* DyLiGe (No. 189): DFT-r2SCAN ΔH_f -0.82 eV atom⁻¹
* MgNi2(SeO3)2Cl2 (C2/m): r2SCAN+U minimum selenium–oxygen bond distance d_min 1.70 angstrom, minimum magnesium–oxygen bond distance d_min 2.01 angstrom, minimum nickel–oxygen bond distance d_min 2.05 angstrom, minimum nickel–chlorine bond distance d_min 2.38 angstrom
* bismuth sulfide (No. 167): r2SCAN+rVV10 shifted to the HSE06 gap n_o(589 nm) 4.42, n_c(589 nm) 4.12
* Fr2Mg3H8 (C2/m): r2SCAN shifted to the HSE06 gap refractive index in the long-wavelength limit 1.80, optical permittivity ε_opt 3.22, real refractive index (589 nm) 1.85, Δn (long-wavelength limit) 0.022, birefringence Δn at 589 nm 0.026, Abbe number 21
* ReLiBr6 (No. 12): r2SCAN+rVV10 magnitude of the Re spin magnetic moment with spin-orbit coupling 1.35 μB, net spin moment μ_S from a spin-orbit calculation 1.95 μB per formula unit
* Ag5Sc4La (No. 123): DFT-r2SCAN perceptual lightness L* 70, redness (a*) 5, b* coordinate in CIELAB colour space -2, CIELAB chroma 5
* InAcLi2S4 (No. 121): r2SCAN shifted to the HSE06 gap n_o(589 nm) 2.41, n_c(589 nm) 2.37
* SnGa4Rh5 (No. 123): DFT-r2SCAN total DOS at the Fermi energy calculated with SOC 0.30 per eV per atom
* YNiPdSi2 (I-4m2): DFT-r2SCAN bare intraband plasma frequency ħω_p 5.22 eV, lowest unscreened intraband plasma energy over electric-field directions 4.51 eV, lowest plasmon energy ħω_pl 16.43 eV, plasmonic quality factor −ε_1/ε_2 at 633 nm 0.30, opaque-surface solar absorptance α_sol 41 %, daylight transmittance of a 10 nm film 42 %
* ZnCdK2Cl6 (No. 148): r2SCAN+rVV10 electron band mass 0.39 m0
* MoW2Te6 (No. 187): r2SCAN+rVV10 shifted to the HSE06 gap n_o(589 nm) 4.85, n_c(589 nm) 3.68
* ThCa2Li4As4 (No. 71): DFT-r2SCAN splitting of the top two valence bands 0.42 eV